First-principles data

When Ga2AlAs3 [Cm] (-1.5% uniaxial strain along [100], other dimensions held) is calculated with PW91, the effective mass of electrons is 0.04 m₀.
When SrBiSbO6 [P312] (at 10 GPa) is calculated with PBE+D3, the effective mass of electrons is 0.40 m₀.
When MgZnO2 [Cm, No. 8] (-1.2% uniaxial strain parallel to [010]) is calculated with r2SCAN, the effective mass of electrons is 0.30 m₀.
When Y3ScO6 [R3, No. 146] (under biaxial strain of +1% in the (10-10) plane) is calculated with PBEsol (remark: doubtful), the effective mass of electrons is 0.65 m₀.
When Ge2In2O5 [P-3m1] (on the lattice of Ge2Ga2O5) is calculated with LDA, the effective mass of electrons is 0.19 m₀.
We ran rSCAN on an isolated sheet of SnCdS2 and found that its effective mass of electrons is 0.37 m₀.
We ran WC on BaAg2SnS4 [I222] (-0.5% biaxial strain in the (001) plane) and found that its effective mass of electrons is 0.29 m₀.
When In2SeS [P-6m2, No. 187] is calculated with LDA (remark: doubtful: the gap is so narrow that the bands may be inverted), the effective mass of electrons is 0.07 m₀.
We ran GLLB-SC on Cs2LiVS4 [Fddd] (+2.4% uniaxial strain along [010]) and found that its effective mass of electrons is 1.83 m₀.
We ran PW91 on GaAlBP3 [C2221, No. 20] (under +4.5% shear between [010] and [001]) and found that its effective mass of electrons is 0.34 m₀.
We ran PBE on CuGaAsCl [I212121, No. 24] (pressurized to 2 GPa) and found that its effective mass of electrons is 0.09 m₀.
We ran PBEsol on B3Al3N4P2 [Cm] and found that its effective mass of electrons is 0.73 m₀.
We ran LDA on Ge5SiN8 [Pm, No. 6] (-0.5% uniaxial strain parallel to [010]) and found that its effective mass of electrons is 0.32 m₀.
We ran PBE on Ba3SnTi2O9 [P4/mmm, No. 123] and found that its effective mass of electrons is 0.67 m₀.
We ran PBE on Li2NbBiO6 [R-3] (+1.5% biaxial strain in the (0001) plane) and found that its effective mass of electrons is 0.73 m₀.
We ran PW91 on CdZnSi2O6 [R3, No. 146] and found that its effective mass of electrons is 0.32 m₀.